Calculated properties

orthorhombic Sr2CdPBi [Cmc21]
functional: HSE
remark: doubtful: it includes the strain energy of another functional's geometry
formation energy: -0.88 eV/atom

orthorhombic intermetallic Pd4AuCuSn2 [Pmmm], -4.5% equibiaxial strain in (001)
functional: r²SCAN
volume: 15.7 Å³/atom

rhombohedral lithium lanthanum iron oxide (LiLa2FeO6) [R-3], -3% equibiaxial strain in (11-20)
functional: r²SCAN
remark: not the ground state; doubtful
electron effective mass: 1.41 m_e

NbMo2Se4Te2 [P3m1]
functional: TM
density of states within about 0.2 eV of the Fermi level: 0.471 states/eV per atom

rhombohedral CaSrS2O8 [R-3]
functional: MVS
hole mass (harmonic mean over directions): 2.881 m_e

orthorhombic Pd2Ta2GeSi [Pmc21]
functional: GGA-PBEsol
volume: 15.1 Å³/atom

KNiO6I [P312]
functional: RS-DDH
theoretical band gap: 3.58 eV

cubic intermetallic Ni7Zn [Fm-3m]
functional: GGA-PBEsol
formation energy: -0.07 eV/atom

monoclinic TiHfSiGe [P21/m]
functional: TPSS
density of states within about 0.2 eV of the Fermi level: 0.389 states/eV per atom

rhombohedral indium gallium aluminum antimonide (InGaAl5Sb7) [R3m]
functional: GGA-PBEsol
theoretical band gap: 0.28 eV

orthorhombic Hf2S2TeSe [Imm2]
functional: PET-MAD-S 1.6 (machine-learned potential)
shear modulus (Hill average): 25.63 GPa
Young's modulus (Hill average): 63.88 GPa
Poisson's ratio (Hill average): 0.246
longitudinal speed of sound in a polycrystal: 3.381 km/s
transverse speed of sound in a polycrystal: 1.962 km/s
elastic Debye temperature: 218.6 K

trigonal potassium rhenium fluoride (K2ReF6) [P-3m1]
functional: OFR2
largest spin moment on one atom: 2.495 μB

Ti5Te4 [I4/m]
functional: r²SCAN
lattice constant a: 10.20 Å
lattice constant c: 3.757 Å
density: 6.374 g/cm³
mean distance to the nearest neighbour: 2.797 Å
shortest distance from Te to its first shell of neighbours: 2.784 Å
longest distance from Te to its first shell of neighbours: 2.901 Å
lab value: a = 10.16, c = 3.77 Å (Te4Ti5 type)

Ga3B3N4As2 [Amm2]
functional: r²SCAN+D3(BJ)
remark: doubtful: two programs disagree under rev-vdW-DF2
lattice constant a: 6.485 Å

Pb2NiF6 [P-3m1], on the lattice of Ba2NiF6
functional: GGA-PBEsol
theoretical band gap: 1.41 eV

monoclinic AlB2N3 [C2/m]
functional: revTPSS
remark: doubtful
hole mass (harmonic mean over directions): 1.012 m_e